Computed values

LDA gives In2Ga2B4AsP7 [P1] (P1 order with 17% unlike pairs) (remark: doubtful: it includes the strain energy of another functional's geometry) an E − E(P1 order, 32% unlike pairs) of 3.339 meV/atom.